DFT results

Within r²SCAN+rVV10, antipolar orthorhombic (Pbca) Hf0.5Zr0.5O2 co-doped with 6.25 cat.% La and 6.25 cat.% Ta (epitaxially strained to the (001) plane of the polar phase at 0% biaxial strain, in its own lowest-energy orientation, single Hf14Zr14La2Ta2O64 SQS) is found to have a mean La charge state from Bader partitioning, positive for electron loss of 2.15 e, a mean Hf charge state from Bader partitioning, positive for electron loss of 2.73 e, a mean Zr charge state from Bader partitioning, positive for electron loss of 2.69 e, a mean Ta charge state from Bader partitioning, positive for electron loss of 3.04 e and a mean O charge state from Bader partitioning, positive for electron loss of -1.35 e. Within r²SCAN+rVV10, vacancy-compensated La-doped Pca2₁ Hf0.5Zr0.5O2, La on 12.5% of cation sites and vacancies on 3.12% of O sites (epitaxially strained to the (111) plane of the polar phase at 0% biaxial strain, in its own lowest-energy orientation, single Hf14Zr14La4O62 SQS) is found to have a mean La charge state from Bader partitioning, positive for electron loss of 2.15 e, a mean Hf charge state from Bader partitioning, positive for electron loss of 2.73 e, a mean Zr charge state from Bader partitioning, positive for electron loss of 2.67 e and a mean O charge state from Bader partitioning, positive for electron loss of -1.36 e.